Calculated properties

Cu3Zn2Ga (Cmmm) by r2SCAN => Cu 3d PDOS at E_F (states/eV/Cu atom) 0.057, Zn 3d PDOS at E_F (states/eV/Zn atom) 0.005, Ga 4s PDOS at E_F (states/eV/Ga atom) 0.062, Ga 4p PDOS at E_F (states/eV/Ga atom) 0.26